tetragonal silicon(IV) sulfide, T = 300 K by r2SCAN meta-GGA → median phonon mean free path for heat conduction 47 nm, κ-weighted median phonon speed 2.9 km/s, median lifetime of the phonons responsible for heat conduction 15 ps